{"formula": "KRh2P2", "sg": "I4/mmm", "xc": "r²SCAN", "incompressibility [GPa]": 61}
{"formula": "L12 TiRh₃", "xc": "PBE", "incompressibility [GPa]": 231}
{"formula": "Ca2CdTeO6", "sg": "P21/c", "xc": "r²SCAN", "incompressibility [GPa]": 134}
{"formula": "tetragonal Na₂Sc₂Sb₂O", "sg": "I4/mmm", "xc": "r2SCAN+rVV10", "incompressibility [GPa]": 67}